{"compound": "clean Cu(111)", "system": "reaction CH3S* → CH3* + S* at a full inhibitor layer of methanethiol (bound by MeSH → CH3S* + ½ H2; 6.1 per nm²), lateral cell area: 1.48 nm²", "method": "r2SCAN+rVV10", "Bader charge of the reacting Cu atom at the transition state [e]": 0.29, "Bader charge of the reacting C atom at the transition state [e]": -0.20, "Bader charge of the reacting S atom at the transition state [e]": -0.55}